Computed values

1. amorphous InGaZnO4 of low density (5.24 g/cm³), O atom (neighbours Zn at 1.92 Å (which has 3 O), Zn at 1.94 Å (4 O), In at 2.08 Å (5 O); 2.77 Å from the defect) at interstitial H (charge -1; as H on metal; nearest metals Zn at 1.8 Å, In at 1.9 Å, In at 2.8 Å, Ga at 2.8 Å and In at 3.1 Å): r²SCAN (remark: such values missed their lab check; a learned potential made the glass; usually not the lowest form at this charge) oxygen-17 quadrupolar coupling C_Q 3.72 MHz, asymmetry η$_Q$ of the quadrupole coupling tensor 0.82